Calculated properties

## rhombohedral indium aluminum gallium antimonide In$_{2}$AlGaSb$_{4}$ (R3m), Si$_{In}$ (site 1 of 2), 1 out of 8
DFT-PBE results
lattice constant a: 4.539 Å
lattice constant c: 44.34 Å
mean distance from the doped site to its 4 nearest neighbours: 2.681 Å
change in volume per atom: -0.914 %

## orthorhombic silver zinc silicide Ag$_{6}$ZnSi (Pmm2)
DFT-PBE results
lattice constant a: 2.935 Å
lattice constant b: 9.149 Å
lattice constant c: 5.096 Å